Computed values

Formula & Space group & Case & Functional & Remark & E_vac − E_CBM [eV] & experimental value \\
\hline
chalcopyrite copper indium selenide (110) & - & 10.2 Å film & r²SCAN & - & 4.34 & CuInSe2 (chalcopyrite, I-42d): electron affinity = 4.58 eV (300 K) \\
α-quartz silicon(IV) oxide (0001) & - & 11.0 Å film & r2SCAN+rVV10 & - & 4.57 & SiO2 (phase not stated): electron affinity = 0.9 eV \\
WMoSTe3 & No. 8 & nanosheet, 3 layers & LDA & doubtful & 4.92 & - \\
lead magnesium oxide (PbMgO2) & No. 129 & (100)-oriented surface, 9.6 Å film & LAK & - & 3.60 & - \\
scandium iron chloride (ScFeCl6) & - & nanosheet & GGA-PBEsol & - & 6.65 & - \\
In4GaP5 & Imm2 & (100) surface, 4.1 Å film & GGA-PBE & - & 3.45 & - \\
CuPt-ordered Ga2PAs (11-20) & - & 9.8 Å film & r²SCAN & - & 4.20 & - \\
AlNO4 (001) & No. 4 & 7.9 Å film & PBE+D3 & - & 6.63 & - \\
KO3Br (11-20) & No. 160 & 14.8 Å film & r2SCAN+D3(BJ)-ATM & - & 2.34 & - \\
scheelite-type NaO4I (001) & - & 5.9 Å film & GGA-PBEsol & - & 5.84 & - \\
indium monoarsenide & - & (110)-oriented film, about 9 Å thick, with N for the outermost As & GGA-PBE & - & 4.59 & - \\
germanium monophosphide & No. 12 & nanosheet, 1 layer & PBE+D3 & - & 4.19 & - \\
InGaSSe & No. 156 & nanosheet, 1 layer & r2SCAN+D3(BJ) & doubtful & 4.34 & - \\
Al2AsP & Pmc21 & (010) surface, 6.8 Å film & PBE+D3(BJ) & - & 3.82 & - \\
rutile titanium(IV) oxide (100) & No. 136 & 11.6 Å film & LDA & - & 5.96 & TiO2 (rutile, P42/mnm): electron affinity = 3.9 eV (approximate) \\
CaBiS2F & No. 129 & nanosheet, 2 layers & LDA & doubtful: the k-points may have missed a band edge, or a crossing of bands & 4.78 & - \\